At the ωB97M-V/SMD//B3LYP-D4 level, In–O bond cleavage in In(OH)2(H2O)-OIn(OH)2(H2O) (a cluster model of In2O3) by HF together with H3O⁺ in aqueous solution (3 extra explicit H2O, [preassociated etchant] = 1 M, via initial coordination of the entering group to the metal) (remark: this method missed its lab check; a structure keeps a stray imaginary mode; includes the metal's uptake of water; the metal may hold too few waters; forms with a further bridge, which can be much lower, were left out) shows a free energy of intermediate 1 (bond not yet cleaved, new ligand other than water bound to the metal) at 25 °C with respect to the separated reactants of -153.9 kJ/mol.
At the ωB97M-V/C-PCM//B3LYP-D4 level, Si–H bond oxidation by peracetic acid (PAA) in water for the Si(SiH3)(SnH3)(OH)-H cluster model of SiGeSn (1 M etchant, +3 explicit H2O, multi-step oxidation) (remark: this method missed its lab check) shows a relative free energy ΔG of the adduct IM1 at 25 °C (separated reactants taken as zero) of 68.1 kJ/mol, a Gibbs free energy change from the isolated reactants to the second transition state (involving 2 H transfers) at 25 °C of 82.1 kJ/mol, a Gibbs free energy of the second intermediate (adduct) relative to the separated reactants at 25 °C of 40.4 kJ/mol and a Gibbs energy of the third transition state relative to the separated reactants (H-O forms, Si-H breaks, O-O breaks and 3 H transfers, 25 °C) of 109.2 kJ/mol.